First-principles data

Q: What does Boltzmann equation in r2SCAN give for HgCd2S3 (Cc)?
A: The ratio of the best direction's lattice thermal conductivity to the worst's at 300 K by the Boltzmann equation in r2SCAN is 1.25, the lattice thermal conductivity in its worst direction at 300 K by the Boltzmann equation in r2SCAN is 1.05 W/(m K), the mean width of the phonons, as a share of their frequency, in r2SCAN at 300 K is 3.0 % and the mean lattice thermal conductivity at 300 K by the Boltzmann equation in r2SCAN is 1.20 W/(m K).

Q: What does Boltzmann equation in r2SCAN give for MgScCrS$_4$ (Imma) (remark: without scattering by spins)?
A: The ratio of the best direction's lattice thermal conductivity to the worst's at 300 K by the Boltzmann equation in r2SCAN is 1.07, the lattice thermal conductivity in its worst direction at 300 K by the Boltzmann equation in r2SCAN is 13.09 W/(m K) and the mean lattice thermal conductivity at 300 K by the Boltzmann equation in r2SCAN is 13.42 W/(m K).

Q: What does Boltzmann equation in r2SCAN give for Ba$_6$In$_2$O (P2$_1$/c) (remark: without scattering by electrons or spins; metallic, and in good metals electrons carry most of the heat; the lattice part leaves out scattering by electrons, so may be too high)?
A: The ratio of the best direction's lattice thermal conductivity to the worst's at 300 K by the Boltzmann equation in r2SCAN is 1.11, the lattice thermal conductivity in its worst direction at 300 K by the Boltzmann equation in r2SCAN is 0.32 W/(m K) and the mean lattice thermal conductivity in r2SCAN at 300 K is 0.338 W/(m K).

Task: estimate the Boltzmann equation in r2SCAN result for GdInO3 (P63cm) (remark: without scattering by spins).
Answer: ratio of the best direction's lattice thermal conductivity to the worst's at 300 K by the Boltzmann equation in r2SCAN 1.13, lattice thermal conductivity in its worst direction at 300 K by the Boltzmann equation in r2SCAN 11.59 W/(m K) and mean lattice thermal conductivity in r2SCAN at 300 K 12.1 W/(m K)

Q: What does Boltzmann equation in r2SCAN give for CaMgS$_2$ (R$\bar{3}$m)?
A: The ratio of the best direction's lattice thermal conductivity to the worst's at 300 K by the Boltzmann equation in r2SCAN is 1.18, the lattice thermal conductivity in its worst direction at 300 K by the Boltzmann equation in r2SCAN is 8.94 W/(m K), the mean width of the phonons, as a share of their frequency, in r2SCAN at 300 K is 1.3 % and the mean lattice thermal conductivity at 300 K by the Boltzmann equation in r2SCAN is 9.48 W/(m K).

Q: What does Boltzmann equation in r2SCAN+rVV10 give for AgIn$_3$Sb$_2$Te$_2$ (P$\bar{4}$m2) (remark: without scattering by electrons)?
A: The ratio of the best direction's lattice thermal conductivity to the worst's at 300 K by the Boltzmann equation in r2SCAN is 1.61, the lattice thermal conductivity in its worst direction at 300 K by the Boltzmann equation in r2SCAN is 1.94 W/(m K) and the mean lattice thermal conductivity at 300 K by the Boltzmann equation in r2SCAN is 2.72 W/(m K).

Q: What does Boltzmann equation in r2SCAN+rVV10 give for Cu$_3$TaTe$_4$ (P$\bar{4}$3m)?
A: The ratio of the best direction's lattice thermal conductivity to the worst's at 300 K by the Boltzmann equation in r2SCAN is 1.00, the lattice thermal conductivity in its worst direction at 300 K by the Boltzmann equation in r2SCAN is 5.00 W/(m K), the mean width of the phonons, as a share of their frequency, in r2SCAN with dispersion forces at 300 K is 1.0 % and the mean lattice thermal conductivity at 300 K by the Boltzmann equation in r2SCAN is 5.00 W/(m K).

Q: What does Boltzmann equation in r2SCAN give for Zn$_3$AlRhO$_6$ (R3m)?
A: The ratio of the best direction's lattice thermal conductivity to the worst's at 300 K by the Boltzmann equation in r2SCAN is 3.28, the lattice thermal conductivity in its worst direction at 300 K by the Boltzmann equation in r2SCAN is 14.11 W/(m K), the mean width of the phonons, as a share of their frequency, in r2SCAN at 300 K is 0.7 % and the mean lattice thermal conductivity at 300 K by the Boltzmann equation in r2SCAN is 35.53 W/(m K).

Task: estimate the Boltzmann equation in r2SCAN result for Zn$_3$SeS$_2$ (Cc).
Answer: ratio of the best direction's lattice thermal conductivity to the worst's at 300 K by the Boltzmann equation in r2SCAN 1.16, lattice thermal conductivity in its worst direction at 300 K by the Boltzmann equation in r2SCAN 16.58 W/(m K), mean width of the phonons, as a share of their frequency, in r2SCAN at 300 K 1.5 % and mean lattice thermal conductivity at 300 K by the Boltzmann equation in r2SCAN 17.89 W/(m K)

Measurements on PtSe2 (P-3m1) find a thermal conductivity of 39.3 W/(m K) (in the basal plane, 119 nm thick flake, from Eg mode, optothermal Raman).
Task: estimate the Boltzmann equation in r2SCAN+rVV10 result for 1T-PtSe$_2$ (P$\bar{3}$m1) (remark: without scattering by electrons).
Answer: ratio of the best direction's lattice thermal conductivity to the worst's at 300 K by the Boltzmann equation in r2SCAN 17.92, lattice thermal conductivity in its worst direction at 300 K by the Boltzmann equation in r2SCAN 3.02 W/(m K) and mean lattice thermal conductivity at 300 K by the Boltzmann equation in r2SCAN 37.06 W/(m K)

Q: What does Boltzmann equation in r2SCAN give for TiSn$_9$O$_{20}$ (C2/m)?
A: The ratio of the best direction's lattice thermal conductivity to the worst's at 300 K by the Boltzmann equation in r2SCAN is 1.40, the lattice thermal conductivity in its worst direction at 300 K by the Boltzmann equation in r2SCAN is 20.02 W/(m K), the mean width of the phonons, as a share of their frequency, at 300 K by the Boltzmann equation in r2SCAN is 0.97 %, the mean lattice thermal conductivity at 300 K by the Boltzmann equation in r2SCAN is 23.84 W/(m K) and the mean lattice thermal conductivity in r2SCAN at 300 K in grains of 20 nm is 7.26 W/(m K).

Q: What does Boltzmann equation in r2SCAN give for HfGeO4 (I41/a)?
A: The ratio of the best direction's lattice thermal conductivity to the worst's at 300 K by the Boltzmann equation in r2SCAN is 1.42, the lattice thermal conductivity in its worst direction at 300 K by the Boltzmann equation in r2SCAN is 9.72 W/(m K), the mean width of the phonons, as a share of their frequency, in r2SCAN at 300 K is 1.1 % and the mean lattice thermal conductivity at 300 K by the Boltzmann equation in r2SCAN is 12.46 W/(m K).

Task: estimate the Boltzmann equation in r2SCAN result for Ca$_2$V$_3$O$_8$ (C2/m) (remark: without scattering by spins).
Answer: ratio of the best direction's lattice thermal conductivity to the worst's at 300 K by the Boltzmann equation in r2SCAN 1.23, lattice thermal conductivity in its worst direction at 300 K by the Boltzmann equation in r2SCAN 4.30 W/(m K) and mean lattice thermal conductivity at 300 K by the Boltzmann equation in r2SCAN 4.67 W/(m K)

Task: estimate the Boltzmann equation in r2SCAN+rVV10 result for MnSnF6 (R-3) (remark: without scattering by spins).
Answer: ratio of the best direction's lattice thermal conductivity to the worst's at 300 K by the Boltzmann equation in r2SCAN 1.39, lattice thermal conductivity in its worst direction at 300 K by the Boltzmann equation in r2SCAN 4.02 W/(m K) and mean lattice thermal conductivity in r2SCAN with dispersion forces at 300 K 4.55 W/(m K)

Q: What does Boltzmann equation in r2SCAN give for Mg$_3$CdSe$_4$ (P$\bar{4}$3m)?
A: The ratio of the best direction's lattice thermal conductivity to the worst's at 300 K by the Boltzmann equation in r2SCAN is 1.00, the lattice thermal conductivity in its worst direction at 300 K by the Boltzmann equation in r2SCAN is 9.35 W/(m K), the mean width of the phonons, as a share of their frequency, in r2SCAN at 300 K is 0.8 % and the mean lattice thermal conductivity at 300 K by the Boltzmann equation in r2SCAN is 9.35 W/(m K).

Q: What does Boltzmann equation in r2SCAN give for B3 BeTe?
A: The ratio of the best direction's lattice thermal conductivity to the worst's at 300 K by the Boltzmann equation in r2SCAN is 1.00, the lattice thermal conductivity in its worst direction at 300 K by the Boltzmann equation in r2SCAN is 77.79 W/(m K), the mean width of the phonons, as a share of their frequency, in r2SCAN at 300 K is 0.2 % and the mean lattice thermal conductivity at 300 K by the Boltzmann equation in r2SCAN is 77.79 W/(m K).

Task: estimate the Boltzmann equation in r2SCAN result for Mg$_2$CdTe$_3$ (Cc).
Answer: ratio of the best direction's lattice thermal conductivity to the worst's at 300 K by the Boltzmann equation in r2SCAN 1.16, lattice thermal conductivity in its worst direction at 300 K by the Boltzmann equation in r2SCAN 4.73 W/(m K), mean width of the phonons, as a share of their frequency, at 300 K by the Boltzmann equation in r2SCAN 1.09 %, mean lattice thermal conductivity at 300 K by the Boltzmann equation in r2SCAN 5.00 W/(m K) and mean lattice thermal conductivity in r2SCAN at 300 K in grains of 20 nm 1.16 W/(m K)

Q: What does Boltzmann equation in r2SCAN give for Sc$_2$IrO$_6$ (P4$_2$/mnm) (remark: without scattering by spins)?
A: The ratio of the best direction's lattice thermal conductivity to the worst's at 300 K by the Boltzmann equation in r2SCAN is 1.06, the lattice thermal conductivity in its worst direction at 300 K by the Boltzmann equation in r2SCAN is 13.27 W/(m K) and the mean lattice thermal conductivity at 300 K by the Boltzmann equation in r2SCAN is 13.55 W/(m K).

Task: estimate the Boltzmann equation in r2SCAN+rVV10 result for In$_4$SnSb$_2$Se (I$\bar{4}$2m) (remark: without scattering by electrons).
Answer: ratio of the best direction's lattice thermal conductivity to the worst's at 300 K by the Boltzmann equation in r2SCAN 1.16, lattice thermal conductivity in its worst direction at 300 K by the Boltzmann equation in r2SCAN 5.17 W/(m K) and mean lattice thermal conductivity at 300 K by the Boltzmann equation in r2SCAN 5.74 W/(m K)

Task: estimate the Boltzmann equation in r2SCAN+rVV10 result for CuZn$_2$GaTe$_4$ (I$\bar{4}$2m).
Answer: ratio of the best direction's lattice thermal conductivity to the worst's at 300 K by the Boltzmann equation in r2SCAN 1.01, lattice thermal conductivity in its worst direction at 300 K by the Boltzmann equation in r2SCAN 12.98 W/(m K), mean width of the phonons, as a share of their frequency, in r2SCAN with dispersion forces at 300 K 1.0 % and mean lattice thermal conductivity at 300 K by the Boltzmann equation in r2SCAN 13.06 W/(m K)

Q: What does Boltzmann equation in r2SCAN+rVV10 give for Ba2MnTe3 (Pnma) (remark: without scattering by spins)?
A: The ratio of the best direction's lattice thermal conductivity to the worst's at 300 K by the Boltzmann equation in r2SCAN is 1.73, the lattice thermal conductivity in its worst direction at 300 K by the Boltzmann equation in r2SCAN is 1.08 W/(m K) and the mean lattice thermal conductivity in r2SCAN with dispersion forces at 300 K is 1.37 W/(m K).

Q: What does Boltzmann equation in r2SCAN give for iseite (Mn$_2$Mo$_3$O$_8$) (remark: without scattering by spins)?
A: The ratio of the best direction's lattice thermal conductivity to the worst's at 300 K by the Boltzmann equation in r2SCAN is 1.94, the lattice thermal conductivity in its worst direction at 300 K by the Boltzmann equation in r2SCAN is 6.35 W/(m K) and the mean lattice thermal conductivity in r2SCAN at 300 K is 10.33 W/(m K).

Task: estimate the Boltzmann equation in r2SCAN+rVV10 result for Cu$_2$MgSnSe$_4$ (I$\bar{4}$).
Answer: ratio of the best direction's lattice thermal conductivity to the worst's at 300 K by the Boltzmann equation in r2SCAN 1.02, lattice thermal conductivity in its worst direction at 300 K by the Boltzmann equation in r2SCAN 4.62 W/(m K), mean width of the phonons, as a share of their frequency, in r2SCAN with dispersion forces at 300 K 2.4 % and mean lattice thermal conductivity at 300 K by the Boltzmann equation in r2SCAN 4.65 W/(m K)

Q: What does Boltzmann equation in r2SCAN+rVV10 give for stannite Cu$_2$HgGeTe$_4$ (remark: without scattering by electrons)?
A: The ratio of the best direction's lattice thermal conductivity to the worst's at 300 K by the Boltzmann equation in r2SCAN is 1.30, the lattice thermal conductivity in its worst direction at 300 K by the Boltzmann equation in r2SCAN is 2.23 W/(m K) and the mean lattice thermal conductivity at 300 K by the Boltzmann equation in r2SCAN is 2.67 W/(m K).